{"formula": "the gas-phase reaction SiHF3 → SiHF2 + F", "xc": "ωB97M-V//PBE0-D3(BJ)", "bond dissociation enthalpy (BDE) at 298 K [kJ mol⁻¹]": 679.7, "G(products) − G(reactants) at 298 K and 1 bar [kJ mol⁻¹]": 634, "G(products) − G(reactants) at 500 K and 1 bar [kJ mol⁻¹]": 603, "G(products) − G(reactants) at 700 K and 1 bar [kJ mol⁻¹]": 572}